Computed values

NbTi2Si2C5 in P3m1 | AM05 | formation energy per atom: 0.02 eV atom⁻¹